* Sc2SbAsSe6 in No. 6: HSE06 (remark: doubtful: it includes the strain energy of another functional's geometry) energy relative to the composition-weighted average of ScAsSe3 and ScSbSe3 in their P21/m forms 5.998 meV/atom